Calculated properties

Calculations on the uranium zirconium carbide UZr2C3 in Immm, no. 71 with r²SCAN yield a net magnetization of 0.00 μ_B/atom.
With r2SCAN+rVV10, we obtain for the lead zirconium titanium oxide Pb3Zr2TiO12 in Pc, no. 7 a net magnetization of 0.00 μ_B/atom.
With r2SCAN+rVV10, we obtain for the calcium tin nitride CaSnN2 in R-3m, no. 166 a net magnetization of 0.00 μ_B/atom.
Calculations on Nb4O5N3 in Pmm2, no. 25 with r²SCAN yield a net magnetization of 0.00 μ_B/atom.
With r²SCAN, we obtain for the samarium iridium selenide SmIrSe3 in Pnma, no. 62 (remark: 4f moments left out) a net magnetization of 0.00 μ_B/atom.
With r²SCAN, we obtain for intermetallic Co4Ga in P-1, no. 2 (remark: the magnetic order is undecided) a net magnetization of 1.35 μ_B/atom.
Calculations on intermetallic GaSn4Bi in P-3m1, no. 164 with r²SCAN yield a net magnetization of 0.00 μ_B/atom.
With r2SCANh, we obtain for PbLa7GaAl7O24 in R3, no. 146 a net magnetization of 0.00 μ_B/atom.
With r2SCAN+D4, we obtain for Bi3O2S3 in I4/mmm, no. 139 a net magnetization of 0.00 μ_B/atom.
With r2SCAN+rVV10, we obtain for the actinium copper telluride AcCuTe2 in R-3m, no. 166 a net magnetization of 0.00 μ_B/atom.
Calculations on Ni8Cr2O11 in P-3 with r2SCAN+U yield a net magnetization of 0.00 μ_B/atom.
With HSE06, we obtain for TlAg15Mg8Ge8Se32 in P-4, no. 81 a net magnetization of 0.00 μ_B/atom.
Calculations on Ni3Mn3(AsO4)4 in R32 with r2SCAN+U (remark: the magnetic order is undecided) yield a net magnetization of 0.23 μ_B/atom.
Calculations on Cd(OH)F in P212121, no. 19 with r2SCAN+rVV10 yield a net magnetization of 0.00 μ_B/atom.
With r2SCANh, we obtain for 2H-SiC in P63mc, no. 186 a net magnetization of 0.00 μ_B/atom.
Calculations on CaAgMo2O8 in C2 with r2SCAN+U yield a net magnetization of 0.00 μ_B/atom.
Calculations on ordered Hf0.75Zr0.25S2 in R-3m, no. 166 with r2SCAN+rVV10 yield a net magnetization of 0.00 μ_B/atom.
Calculations on RbLi6(BO3)2F in Pnma, no. 62 with r²SCAN yield a net magnetization of 0.00 μ_B/atom.
Calculations on Mg8Nb7O23(SO4)N in Pm, no. 6 with r2SCANh yield a net magnetization of 0.00 μ_B/atom.
Calculations on intermetallic Pr5Pt2Bi in I4/mcm, no. 140 with PBEsol (remark: 4f moments left out) yield a net magnetization of 0.00 μ_B/atom.
With r²SCAN, we obtain for Ba6Sc2Te3O18 in Immm, no. 71 a net magnetization of 0.00 μ_B/atom.
Calculations on NiCu11Ge3Sb in P21/m, no. 11 with HSE06 yield a net magnetization of 0.00 μ_B/atom.
With PBEsol, we obtain for the gold titanium nitride Au4Ti11N8 in R-3m, no. 166 a net magnetization of 0.00 μ_B/atom.
Calculations on the sodium copper oxide NaCu3O4 in Pm-3n, no. 223 with r2SCAN+U yield a net magnetization of 0.06 μ_B/atom.